DFT results

AgCrMn₃O₈ in C2/m, #12
functional: DFT-PBEsol
mean Ag-site bond distance (CN = 6): 2.494 Å

AgCu₃Ru₂S₆ in C2/m, #12
functional: DFT-PBE
mean Ag-site bond distance (CN = 6): 2.725 Å

disilver carbonate (Ag₂CO₃) in C2/c, #15
functional: DFT-PBE
mean Ag-site bond distance (CN = 6): 2.828 Å

silver indium tungsten oxide (AgInW₂O₈) in P2, #3
functional: DFT-PBEsol
mean Ag-site bond distance (CN = 6): 2.338 Å

AgIn₂ in C2/m, #12
functional: DFT-PBEsol
mean Ag-site bond distance (CN = 6): 2.873 Å